Sc2GeTe [R-3m]
functional: r2SCAN+rVV10
E_form: -1.20 eV per atom

WFe7Al18Si4 [R3, no. 146]
functional: r2SCAN meta-GGA
E_form: -0.08 eV per atom